Crystal & Case & Theory & Remark & Most stable charge state for EF at the bixbyite In₂O₃ VBM [e] & Stable defect charge at EF − E_VBM = Eg in bixbyite In₂O₃ [e] \\
\hline
Fe-for-In substitution in the near-interface region of an a-Al₂O₃/bixbyite In₂O₃(001) stack & 3.7 Å deep in bixbyite-phase In₂O₃, relative to interface 1 & HSE06 & one site in one model; shallow levels aren't counted & 1 & 0.00 \\